Calculated properties

Formula, System, Functional, Remark, "Vacuum level offset between the modified and unmodified surfaces (modified minus unmodified), referenced to the bulk-like region of the slab [eV]"
restructured a-Ta2O5 with OH groups after adsorption of 4.7 HF molecules per nm², 1.27 nm² cell, HSE06//r2SCAN+rVV10, "a rebuilt layer, which a real surface needn't reach; one patch of a glass that a learned potential made", 0.94
"hydroxylated rutile SnO2(110), with 4.7 terminal OH and 4.7 bridging OH per nm², after adsorbing 3.1 HCl per nm²", 1.29 nm² cell, r2SCAN+rVV10, sensitive to the slab's thickness, 0.47
HCl-adsorbed hydroxylated β-Ga2O3(010) (0.7 HCl/nm² on a surface with 5.8 terminal and 5.8 bridging OH/nm²), 1.37 nm² cell, r2SCAN+rVV10, -, 0.28
OH-terminated α-cristobalite SiO2(101) (4.9 single Si-OH per nm²) after uptake of 3.7 HF per nm², 1.63 nm² cell, HSE06//r2SCAN+rVV10, -, 0.59
"hydroxylated anatase TiO2(001) [4.7 terminal OH nm⁻², 1.6 OH nm⁻² → F]", 1.28 nm² cell, rev-vdW-DF2//r2SCAN+rVV10, "a rebuilt layer, which a real surface needn't reach", 0.37
Si(111) terminated with 1 ML H (one per top Si atom) and loaded with 5.2 HF/nm², 1.15 nm² cell, RPBE//r2SCAN+rVV10, "a rebuilt layer, which a real surface needn't reach; r2SCAN+rVV10 missed its lab check on level shifts", 0.78
"HfO2(-111) (monoclinic, initially bare) after O → S substitution at 1.5 nm⁻²", 1.31 nm² cell, RPBE//r2SCAN+rVV10, -, 0.48
"initially bare bixbyite In2O3(111), after replacing 10.1 O per nm² by S", 1.78 nm² cell, HSE06//r2SCAN+rVV10, "a rebuilt layer, which a real surface needn't reach", 1.25
initially clean AlN(10-10) after adsorption of 2.2 F atoms per nm², 0.93 nm² cell, RPBE//r2SCAN+rVV10, -, 1.20
initially clean α-Al2O3(0001) surface with 5.1 O atoms per nm² each replaced by 2 Cl, 1.37 nm² cell, rev-vdW-DF2//r2SCAN+rVV10, "a rebuilt layer, which a real surface needn't reach", 3.06
initially clean InP(110) after adsorption of 1.4 F atoms per nm², 1.47 nm² cell, r2SCAN+rVV10, this method missed its lab check on level shifts, 0.39
"initially bare Si0.5Ge0.5(100), with buckled dimers (p(2×2)), after adsorbing 6.5 HF per nm²", 1.23 nm² cell, rev-vdW-DF2//r2SCAN+rVV10, "a rebuilt layer, which a real surface needn't reach; one random arrangement of the alloy; r2SCAN+rVV10 missed its lab check on level shifts", 0.64
"initially bare Ge(100), with buckled dimers (p(2×2)), after adsorbing 9.4 Br per nm²", 1.28 nm² cell, RPBE//r2SCAN+rVV10, "a rebuilt layer, which a real surface needn't reach; r2SCAN+rVV10 missed its lab check on level shifts", 1.21
initially clean wurtzite ZnO(10-10) surface after adsorption of 6.0 HF molecules per nm², 1.34 nm² cell, r2SCAN+rVV10, "a rebuilt layer, which a real surface needn't reach", 0.83
"β-Si3N4(10-10) slab, initially clean, following replacement of nitrogen by fluorine (4.5 N nm⁻², 3 F for each)", 1.32 nm² cell, HSE06//r2SCAN+rVV10, "a rebuilt layer, which a real surface needn't reach", 0.84
initially clean amorphous InGaZnO4 with 6.0 O atoms per nm² replaced by S, 1.16 nm² cell, HSE06//r2SCAN+rVV10, "a rebuilt layer, which a real surface needn't reach; one patch of a glass that a learned potential made", -0.07